compound  system  functional  remark  result
2×1-reconstructed Si(001), otherwise Cl-terminated  reaction H2Se(g) → SeH* + H* (dissociative adsorption) at the two atoms of one dimer (bare Si and bare Si), periodic surface cell, 2.36 nm²  HSE06-D3(BJ)//r2SCAN+rVV10 with a CCSD(T) cluster correction  not checked against measurements  adsorption energy before reaction (negative if bound) -1.19 eV; reaction energy (from the separated reactants to the product) -2.92 eV
bare Ru(0001)  reaction Hf(MeCp)2Me(OMe) → C14H19HfO* + H* (by C-H scission; Hf(MeCp)2Me(OMe) = methoxo(methyl)bis(methylcyclopentadienyl)hafnium) at a full inhibitor layer of butanethiol (bound by BuSH → C4H9S* + ½ H2; 5.7 per nm²), 1.57 nm² cell, gas at 10 Pa  transition-state theory on optB88-vdW//r2SCAN+rVV10  not checked against measurements; a surface atom is drawn up, over an unknown barrier; from a constrained structure, not a true saddle; the inhibitors move aside, over an unknown barrier; with estimated vibrations  log10 of the rate constant of the reaction from the adsorbed state in s⁻¹ (250 °C) -51.7
L12 LuAl3  (111) single crystal, transport along [10-1], fully diffuse surface scattering (p = 0)  r2SCAN + a Boltzmann size-effect model  not checked against measurements; its bulk resistivity comes from a calculation that missed its lab check  thin-film resistivity at 295 K (5 nm thick) 15.4 μΩ cm; thin-film resistivity at 295 K (10 nm thick) 11.6 μΩ cm; thin-film resistivity at 295 K (20 nm thick) 9.32 μΩ cm
crystalline InGaZnO4 (R3m) containing 4.9×10²⁰ cm⁻³ of substitutional Ti on 4% of the Ga positions  host crystal with unmixed Ga and Zn layers at its undoped r2SCAN lattice constants, regularly spaced neutral dopants, without spin-orbit effects  DFT-r2SCAN  not checked against measurements  band velocity relative to the undoped band's (corrected for the array's band folding, at the Fermi surface) 0.98; spectral weight kept by the unfolded band (at the Fermi surface) 99 %; share of the band on Ti (at the Fermi surface) 0.2 %; share of the band on the replaced atom before doping (at the Fermi surface) 0.6 %
non-crystalline InGaZnO4 formed by cooling at 270 kelvin per picosecond  In atom (bonded to 6 O; 3.97 Å from the defect) at an O vacancy holding one H (charge -1; as H on metal; the missing O was bonded to 2 In and 2 Ga; nearest metals Ga at 1.8 Å, Ga at 2.3 Å, In at 2.5 Å, Zn at 3.4 Å and In at 3.5 Å)  LAK on r2SCAN geometries  such values missed their lab check, which had only other elements; a learned potential made the glass; the structure isn't a minimum in HSE06; it may ionize in a larger cell; metals trap two of the electrons, and in HSE06 such forms are almost never as stable as charge +1; includes a lasting rearrangement of the glass  quadrupole coupling C_Q of ¹¹⁵In 235 MHz
gas-phase dissociation Si(CH2tBu)(OMe)3⁺ → Si(OMe)3⁺ + CH2tBu  -  ωB97M-V//ωB97X-D3(BJ)  not checked against measurements  dissociation energy at 0 K 1.22 eV
bare RuAl(110)  Hf atom (in Cl3Hf; bonded to 3 Cl, and to 2 Ru and Al of the surface) of reacted HfCl4 (split into Cl3Hf (on Al and Ru) and Cl (on Al and Ru)), coverage 1.00 per nm²  PBEsol ΔSCF on r2SCAN+rVV10 geometries  not checked against measurements; other products may be lower; less sure for a transition metal in a compound  core-level Hf 4f7/2 binding-energy shift (relative to Hf bonded to 4 Cl in gaseous HfCl4, after adding the adsorbate-free surface's work function) -3.72 eV
bare Mo(110)  bis(diethylamino)silane adsorbed on a full inhibitor layer of butanethiol (bound by BuSH → C4H9S* + ½ H2; 5.9 per nm²), 1.54 nm² cell, gas at 10 Pa  transition-state theory on optB88-vdW//r2SCAN+rVV10  not checked against measurements; with estimated vibrations  log10 of the equilibrium fractional coverage by the intact molecule, ignoring reactions (250 °C) -8.9
amorphous carbon-doped silicon oxide (SiCOH) with a methyl/Si molar ratio of two thirds (represented by Si27C18O45H54)  reaction Si-O + HBr → Si-Br + H-O of one molecule with one Si-O bond, one bond chosen as representative, 1.61 Å long, coordination 4 O at the attacked Si and 2 Si at the leaving O, angle at that O 145°  r2SCAN+rVV10  the glass is a bond-switching model  zero-point correction to the energy of the molecule beside the bond before it reacts (relative to the free gas and the empty glass) 0.04 eV; zero-point correction to the reaction energy (from the free gas and the empty glass) 0.14 eV
a single Cu adatom on one layer of pseudomorphic Nb on Ta(110)  -  r2SCAN+rVV10  the added element's arrangement is assumed  distance to the nearest Nb atom (at its lowest site) 2.57 Å; height above the clean surface's outermost atom (at its lowest site) 1.93 Å; Bader charge (at its lowest site) -0.46 e; magnitude of its Hirshfeld spin moment (at its lowest site) 0.00 μB
CH3O on NiSi(111) with mixed Ni/Si termination  cell cross-section 1.16 nm^2  r2SCAN+rVV10//rev-vdW-DF2  not checked against measurements; may be far too high, as forms that rebuild the surface were set aside  mean formation energy per adsorbate (10.4 per nm², against CH4(g), H2O(g) and H2(g)) 0.43 eV
gas-phase reaction SiH2(NHtBu)2 → SiH(NHtBu) + tBuNH2  -  ωB97M(2)//PBE0-D3(BJ)  not checked against measurements  activation enthalpy at 298 K (one step) 294.4 kJ/mol